{"compound": "amorphous SiO2 surface with OH at an areal density of 4.1 nm⁻²", "system": "surface O atom (bonded to 2 Si, and to Ti of the adsorbate; 0.8 Å below the adsorbate-free surface's top heavy atom) beside intact adsorbed Ti(OMe)4, coverage = 0.69/nm2", "method": "r²SCAN ΔSCF on r²SCAN+rVV10 geometries", "remark": "its lab check passed, but had no case like this; one small patch, and a learned potential made the glass; the surface is metastable, as it has a lower form", "core-level O 1s binding energy (from the vacuum level of the adsorbate-free surface, calibrated to one measured line) [eV]": 537.51, "core-level O 1s binding-energy shift (relative to the substrate's own line) [eV]": -0.70, "initial-state part of the O 1s shift (relative to the substrate's own line) [eV]": -0.15, "final-state (screening) part of the O 1s shift (relative to the substrate's own line) [eV]": -0.55}